DFT results

cubic Cr4 In1 Ni1 Se8 (space group F-43m, cubic) by r2SCAN -> lattice constant a 10.60 Å, density 5.647 g/cm³, mean distance to the nearest neighbour 2.502 Å, shortest distance from In to its first shell of neighbours 2.558 Å, longest distance from In to its first shell of neighbours 2.558 Å